Computed values

vacancy on a four-coordinated site in ZrO2 for Δμ(O) = −1.7 eV by HSE06 → lattice relaxation energy for the first electron 1.18 eV, optical trap energy of the first electron 3.24 eV, correlation energy U of the defect center 0.373 eV, binding energy E_bind 0.000 eV
fourfold vacancy beside Al in Y2O3 at Δμ(O) = −4 eV by VASP (HSE06 single points, Freysoldt) → lattice relaxation energy for the first electron 0.951 eV, optical trap energy of the first electron 2.95 eV